Calculations on PtS2 in P-3m1 (+1% biaxial strain in the (0001) plane) with r²SCAN+rVV10 (remark: doubtful: it relaxed to a cell whose proportions differ from the given one's by over 8%) yield an E_strain of 2.527 meV per atom and a mean in-plane stress σ∥ (positive = tensile) of 2.146 GPa.